Calculated properties

HSE06 gives an interstitial C atom close to the interface between SiO2 and 4H-SiC(11-20) (0.7 Å past interface 2 into the amorphous SiO2, for q = +2 bound to 1 C + 1 O, for q = -2 bound to 1 O + 2 Si) (remark: one site in one model; includes a wider rearrangement of the stack; this method missed its lab check) a transition level above valence band of amorphous SiO2 (0/-1) of 5.23 eV and a transition level below conduction band of amorphous SiO2 (0/-1) of 2.24 eV.